According to a thermal average over PBEsol's bands (fitted to HSE06's, with spin-orbit coupling), Cu2MgSiTe3S [Cm] (carriers: electrons) has an electrons' conductivity mass on HSE06's bands of 0.335 mₑ.